Simulation summary

ScCu2Al (Fm-3m), Ta substituting for Sc, 1 in 8 | r2SCAN | density of states within about 0.4 eV of the Fermi energy: 0.309 states/eV per atom
AlGe₃La₂Pt₄ (P-4m2, #115), neutral Pt antisite on the Ge site (4-fold site), 30-atom cell | r2SCAN | density of states within about 0.4 eV of the Fermi energy: 0.529 states/eV per atom
AgPd₃ (Cmmm, #65), neutral interstitial N, 32-atom cell | r2SCAN+rVV10 | density of states within about 0.4 eV of the Fermi energy: 0.884 states/eV per atom
IrMg₆ (Cmcm, #63) | r2SCAN | density of states within about 0.4 eV of the Fermi energy: 0.425 states/eV per atom
Co₃PdTi₄ (R-3m, #166), neutral Pd vacancy, 32-atom cell | r2SCAN+rVV10 | density of states within about 0.4 eV of the Fermi energy: 0.809 states/eV per atom | DOS spin polarization near EF: 19.92 % | largest atomic spin magnetic moment: 1.590 μB
Mg₂Sn₅ (P4/mbm, #127) | EV93 (remark: doubtful) | density of states within about 0.4 eV of the Fermi energy: 0.468 states/eV per atom
Co₅Hf (F-43m, #216) | r2SCAN | density of states within about 0.4 eV of the Fermi energy: 1.020 states/eV per atom | DOS spin polarization near EF: -61.00 % | largest atomic spin magnetic moment: 1.871 μB
Mg₁₄SnY (P-6m2, #187), neutral Mg vacancy (next to 12 Mg), 32-atom cell | optB88-vdW | density of states within about 0.4 eV of the Fermi energy: 0.552 states/eV per atom
NiS₃SnTi, ultrathin sheet | r2SCAN | density of states within about 0.4 eV of the Fermi energy: 0.316 states/eV per atom
As₂CaNi₂Y (P-3m1, #164), La substituting for Ca, 1 in 4 | HSE03 | density of states within about 0.4 eV of the Fermi energy: 0.288 states/eV per atom
Nb₁₄RhW (Cmmm, #65), neutral Nb vacancy (site 2 of 6), 32-atom cell | PBEsol | density of states within about 0.4 eV of the Fermi energy: 1.034 states/eV per atom
HgPd₅Se (P4/mmm, #123), Cl substituting for Se, 1 in 4 | HSE06 | density of states within about 0.4 eV of the Fermi energy: 0.265 states/eV per atom